Ti2AlN [P63/mmc], -1.6% uniaxial strain along [0001] / PBEsol / volume: 13 Å³/atom
Sn4S3Te [Amm2] / HSEsol / calculated band gap: 0.0 eV
Bi4Ba3O9 [R32] / r2SCAN (remark: doubtful: it includes the strain energy of another functional's geometry) / energy of formation: -1.9 eV/atom
Mg3Pb3S2Se4 [Cm] / r2SCAN / mean electron mass: 0.58 m_e